Computed values

DFT-r2SCAN run on ordered Hf0.5Zr0.5O2 [Pc, monoclinic], interstitial H atom paired with W incorporated on the Hf sublattice, polar orthorhombic phase, Hf and Zr in alternate (001) planes, charge -1, C1 symmetry, local vibrational mode: the highest of 3, mainly a stretch of W-H finished: H→D isotope shift of the defect's harmonic vibrational frequency = -553.2 1/cm, H/D wavenumber ratio in the harmonic approximation on deuteration of the defect = 1.408
DFT-r2SCAN run on baddeleyite (zirconium oxide), Ca incorporated on the Zr sublattice paired with C incorporated on the O sublattice, charge -1, at a 3-fold site of O, C1 symmetry, local vibrational mode: the only one, mainly a stretch of O-C (remark: its lab check passed, but had no case like this) finished: harmonic vibrational frequency shift on substituting ¹³C for the defect's ¹²C = -23.8 1/cm, harmonic isotopic shift on replacing ¹⁶O with ¹⁸O at a site 1.44 Å from the defect's C = -14.7 1/cm